Computed values

Within r²SCAN, a self-trapped electron in Nb2Ir2GaSb in I-42d (remark: no self-trapped carrier was found) is found to have a trapping energy of 0.00 eV. A self-trapped hole in ZnTe in F-43m was studied in r2SCAN+rVV10 (remark: no self-trapped carrier was found), where its trapping energy equals 0.00 eV. Within r²SCAN, a self-localized hole in LaCuHf₂N₄ in #63 (remark: no self-trapped carrier was found) is found to have a trapping energy of 0.00 eV. Within r²SCAN, a self-localized electron in SrSc₂F₈ in #12 is found to have a trapping energy of 1.24 eV, a level position below the CBM of 2.77 eV, a structural distortion energy ΔE_dist of 1.53 eV and a barrier height for site-to-site hopping of 0.42 eV. Within r²SCAN, a self-localized hole in half-Heusler TiPtGe (remark: no self-trapped carrier was found) is found to have a trapping energy of 0.00 eV. Within r²SCAN, a self-trapped hole in Ag2BeSiSe4 in I-4 (remark: no self-trapped carrier was found) is found to have a trapping energy of 0.00 eV. Within r2SCAN+rVV10, a self-localized electron in CdInSbTe in #160 (remark: no self-trapped carrier was found) is found to have a trapping energy of 0.00 eV. A self-localized electron in Zn₂SeS in #156 was studied in r²SCAN (remark: no self-trapped carrier was found), where its trapping energy equals 0.00 eV. Within r²SCAN, a self-trapped hole in B2AsP in P-4m2 (remark: no self-trapped carrier was found) is found to have a trapping energy of 0.00 eV. A self-localized hole in tetragonal PtS was studied in r²SCAN (remark: no self-trapped carrier was found), where its trapping energy equals 0.00 eV. Within r²SCAN, a self-localized electron in hexagonal BaTiO₃ (remark: The perfect crystal gains by a distortion that a defect or a carrier set off in another calculation, so it is probably unstable at 0 K, and these numbers are for the undistorted form) is found to have a trapping energy of 0.09 eV, a level position below the CBM of 0.51 eV and a structural distortion energy ΔE_dist of 0.42 eV. A self-localized electron in MgZnTe₂ in #122 was studied in r2SCAN+rVV10 (remark: no self-trapped carrier was found), where its trapping energy equals 0.00 eV. Within r²SCAN, a self-trapped electron in YScO2(O2) in Cm is found to have a trapping energy of 2.49 eV, a level position below the CBM of 4.09 eV, a structural distortion energy ΔE_dist of 1.60 eV and a barrier height for site-to-site hopping of 0.87 eV. Within r²SCAN, a self-localized electron in Y₄N₂S₃ in #58 (remark: no self-trapped carrier was found) is found to have a trapping energy of 0.00 eV. A self-localized electron in SrGaTaO₅ in #15 was studied in r²SCAN, where its trapping energy equals 0.14 eV, its level position below the CBM equals 0.72 eV and its structural distortion energy ΔE_dist equals 0.58 eV. A self-localized hole in Sr₃SbBO₃ in #194 was studied in r²SCAN, where its trapping energy equals 0.32 eV. Within r2SCAN+rVV10, a self-localized electron in SbPO₄ in #11 is found to have a trapping energy of 1.00 eV, a level position below the CBM of 2.83 eV, a structural distortion energy ΔE_dist of 1.83 eV and a barrier height for site-to-site hopping of 0.50 eV. A self-localized hole in hexagonal Y(OH)₃ was studied in r²SCAN, where its trapping energy equals 0.70 eV, its trap level above the valence band edge equals 2.87 eV and its structural distortion energy ΔE_dist equals 2.17 eV. Within r²SCAN, a self-localized hole in Ag₃AsS₄ in #31 (remark: no self-trapped carrier was found) is found to have a trapping energy of 0.00 eV. Within r2SCAN+rVV10, a self-localized hole in NH₄Y(C₂O₄)(SO₄)·H₂O in #14 is found to have a trapping energy of 1.18 eV, a trap level above the valence band edge of 3.27 eV, a structural distortion energy ΔE_dist of 2.09 eV and a barrier height for site-to-site hopping of 1.18 eV. A self-localized hole in ZnIn₂SnP₄ in #121 was studied in r²SCAN (remark: no self-trapped carrier was found), where its trapping energy equals 0.00 eV. Within r²SCAN, a self-trapped hole in AgCuAl2O4 in P-6m2 (remark: no self-trapped carrier was found) is found to have a trapping energy of 0.00 eV. Within r2SCAN+rVV10, a self-localized electron in Mg(NH₃)₂Cl₂ in #12 (remark: The perfect crystal gains by a distortion that a defect or a carrier set off in another calculation, so it is probably unstable at 0 K, and these numbers are for the undistorted form; no self-trapped carrier was found) is found to have a trapping energy of 0.00 eV. A self-trapped electron in Ba2B4Se13 in P21/c was studied in r²SCAN, where its trapping energy equals 0.65 eV, its level position below the CBM equals 1.48 eV and its structural distortion energy ΔE_dist equals 0.83 eV. A self-localized electron in ZrO₂ in #29 was studied in r²SCAN, where its trapping energy equals 0.28 eV, its level position below the CBM equals 0.97 eV, its structural distortion energy ΔE_dist equals 0.69 eV and its barrier height for site-to-site hopping equals 0.06 eV. A self-localized electron in C₁₀H₈Dy₂N₄O₁₄S in #15 was studied in r2SCAN+rVV10 (remark: the carrier may be free), where its trapping energy equals 0.75 eV, its level position below the CBM equals 1.65 eV and its structural distortion energy ΔE_dist equals 0.90 eV. Within r2SCAN+rVV10, a self-localized hole in MgHgSn₂As₄ in #82 (remark: no self-trapped carrier was found) is found to have a trapping energy of 0.00 eV. Within r²SCAN, a self-trapped electron in Zn2Si2AsP3 in C2 (remark: no self-trapped carrier was found) is found to have a trapping energy of 0.00 eV. A self-localized hole in Rb₂Te₃ in #62 was studied in r2SCAN+rVV10 (remark: no self-trapped carrier was found), where its trapping energy equals 0.00 eV. A self-localized electron in TiSn₇O₁₆ in #71 was studied in r²SCAN, where its trapping energy equals 0.21 eV, its level position below the CBM equals 0.93 eV and its structural distortion energy ΔE_dist equals 0.72 eV. A self-localized electron in Mg₂ZnSeS₂ in #36 was studied in r²SCAN (remark: no self-trapped carrier was found), where its trapping energy equals 0.00 eV. A self-localized electron in Sc₂O₂S in #194 was studied in r²SCAN (remark: no self-trapped carrier was found), where its trapping energy equals 0.00 eV.